Q: What does DFT (r2SCAN) give for intermetallic HfZn3AlGa2 in C2/m, No. 12?
A: The DOS within ~0.4 eV of EF is 0.273 states/eV per atom, the isotropic shear modulus μ (Hill approximation) is 53.47 GPa, the Young's modulus E in the Hill approximation is 133.5 GPa, the mixing energy relative to HfZn3Ga3 and HfZn3Al3 in the R-3m structure is -4.545 meV atom⁻¹, the Hill-averaged Poisson ratio is 0.248 and the aggregate compressional wave velocity VP is 4.696 km/s.

Task: estimate the DFT-LDA result for a neutral Pd-on-Sn antisite defect (Pd(Sn)) in intermetallic LaPdSn in P31m, No. 157 (27-site supercell).
Answer: DOS within ~0.4 eV of EF 0.512 states/eV per atom

Task: estimate the hybrid DFT (HSE06) result for a Pb-for-Mg substitution (Pb(Mg)) in magnesium arsenide Mg4As3 in I-43d, No. 220 (1 of 16 replaced).
Answer: DOS within ~0.4 eV of EF 0.418 states/eV per atom

Q: What does r²SCAN+SOC give for a Cd-for-Pd substitution (Cd(Pd)) in intermetallic La2Ir3PdAl4 in P-4m2, No. 115 (1 of 4 replaced)?
A: The DOS within ~0.4 eV of EF is 0.631 states/eV per atom.

Q: What does DFT (r2SCAN) give for a neutral Sc vacancy in SrSc2FeO6 in R-3 (30-atom cell)?
A: The DOS within ~0.4 eV of EF is 0.030 states/eV per atom, the spin polarization near the Fermi level is -67.25 %, the total spin moment ms of the cell is 9 μ_B and the maximum local spin moment is 2.451 μ_B.

Task: estimate the DFT-LDA result for the calcium iron silicide CaFe2Si2 in I4/mmm, No. 139.
Answer: DOS within ~0.4 eV of EF 0.880 states/eV per atom, spin polarization near the Fermi level -46.58 % and maximum local spin moment 1.426 μ_B

Task: estimate the SCAN+rVV10 result for Ba3UFeSe6 in R-3c (remark: not the ground state).
Answer: DOS within ~0.4 eV of EF 0.420 states/eV per atom, spin polarization near the Fermi level 25.22 % and maximum local spin moment 3.361 μ_B

Task: estimate the DFT (PBEsol) result for intermetallic CrMnRh6 in P-6m2, No. 187 (remark: doubtful).
Answer: DOS within ~0.4 eV of EF 1.111 states/eV per atom, spin polarization near the Fermi level 16.09 % and maximum local spin moment 2.657 μ_B